When KWO2N [Pmc2_1] is calculated with r2SCAN+rVV10 (remark: without LO-TO splitting), the maximum zone-center phonon frequency (no LO-TO splitting) is 1072 cm-1.

We ran r2SCAN+rVV10 on Tl2Cu2ThTe4 [C2/m] (remark: without LO-TO splitting) and found that its maximum zone-center phonon frequency (no LO-TO splitting) is 153 cm-1.